Simulation summary

rev-vdW-DF2 run on Pt3Se4Te2 (Cm), at 4.5 GPa finished: cell volume per atom = 20.6 Å3/atom
r2SCAN meta-GGA run on scheelite-type ScVO4 (I41/a), ε_biax = +1% in the (001) plane, all other strains zero finished: energy difference ΔE with respect to the unstrained lattice = 2.513 meV atom⁻¹, average in-plane stress (tensile positive) = 4.299 GPa
PBEsol+DMFT run on Sr3TiFe2O9 (P4/mmm), uniaxially strained by +0.8% along [110] finished: largest paramagnetic-state d-shell local moment at long times = 3.745 μ_B, instantaneous d-shell moment (maximum over sites) = 3.907 μ_B
HSE06 hybrid DFT run on CoNi4Ru2Al4 (P3m1) finished: D(E) averaged from about 0.4 eV below to about 0.4 eV above E_F = 0.280 states/eV per atom, spin polarization near E_F = -10.97 %, largest local magnetic moment (spin contribution) = 1.675 μ_B
DFT (PBEsol) run on Sb2S3, sheet finished: E_vac − E_VBM = 5.37 eV
mBEEF run on CrMnAl (I4mm) finished: theoretical band-gap energy = 0.00 eV
HSE06 hybrid DFT run on GeC2N4 (Pn-3m), constrained to the SiC2N4 lattice finished: theoretical band-gap energy = 5.66 eV
r2SCAN meta-GGA run on VFe2Ni5 (I4/mmm) (remark: doubtful) finished: cell volume per atom = 11.2 Å3/atom
DFT (PBEsol) run on Y3Ni2Ag3 (P-62m), +1% isotropic strain within the (0001) plane finished: energy difference ΔE with respect to the unstrained lattice = 1.740 meV atom⁻¹, average in-plane stress (tensile positive) = 1.270 GPa
HSE06+D3(BJ) run on Ag2AsF8 (C2/m) (remark: doubtful: it includes the strain energy of another functional's geometry) finished: formation energy = -1.63 eV atom⁻¹
PBEsol+DMFT run on FeRhAu (P4/nmm) finished: largest paramagnetic-state d-shell local moment at long times = 2.490 μ_B, instantaneous d-shell moment (maximum over sites) = 2.752 μ_B
EAM (force field) run on CoMo11 (Immm) finished: bulk modulus = 235 GPa
rVV10 run on SbB4N5 (I-4) (remark: doubtful: it includes the strain energy of another functional's geometry) finished: formation energy = -0.18 eV atom⁻¹
mBEEF run on VW3O8 (Pmmm) finished: D(E) averaged from about 0.4 eV below to about 0.4 eV above E_F = 0.411 states/eV per atom
rev-vdW-DF2 run on SiSSe (P21/c), -2% uniaxial strain along [001] (remark: doubtful) finished: hole eff. mass (directional harmonic avg.) = 1.513 mₑ
r2SCAN meta-GGA run on Al7P2AsSb4 (R3m) finished: cell volume per atom = 25.8 Å3/atom
DFT (PBEsol) run on Y3Ni2CuAl3 (P-62m) finished: D(E) averaged from about 0.2 eV below to about 0.2 eV above E_F = 0.672 states/eV per atom
r2SCAN+rVV10 run on K5AgO2Se (P4/mmm) finished: average electron effective mass = 1.10 mₑ
EAM (force field) run on PdCo2Pt5Ni2 (P2/m), under uniaxial strain of +2% in the [100] direction, other dimensions fixed finished: energy difference ΔE with respect to the unstrained lattice = 5.552 meV atom⁻¹, uniaxial stress (+ tensile, − compressive) = 6.639 GPa
DFT (PBEsol) run on SiSb3 (R-3m) finished: cell volume per atom = 26.7 Å3/atom
DFT (PBEsol) run on MnCo2InN (P4/mmm) finished: net magnetization = 0.71 μ_B/atom
HISS run on PtRh3Al (Imm2) finished: theoretical band-gap energy = 0.00 eV
PET-OMAD-S (machine-learned potential) run on ordered Hf0.5Zr0.5N (C2/m) (remark: without LO-TO splitting) finished: highest optical phonon frequency at Γ = 557 cm⁻¹
rev-vdW-DF2 run on PbZnSe2 (Pmmn) finished: a-axis length = 4.269 angstrom, b-axis length = 4.301 angstrom, c = 11.85 angstrom, density ρ = 6.573 g/cm³, mean distance to the closest neighbouring atom = 2.700 angstrom